- monoclinic PdIBr (P2_1/c, no. 14): r2SCAN+rVV10 closest Pd–Br contact distance 2.50 Å, closest Pd–I contact distance 2.60 Å
- orthorhombic SrLa2BeO5 (Pna2_1, no. 33): r2SCAN closest Be–O contact distance 1.62 Å, closest La–O contact distance 2.40 Å, closest Sr–O contact distance 2.57 Å